[DFT-LDA] ordered Mg0.5Cd0.5Te [P-3m1, #164], superlattice with 3/3 periodicity: mean atomic volume = 25.7 Å^3/atom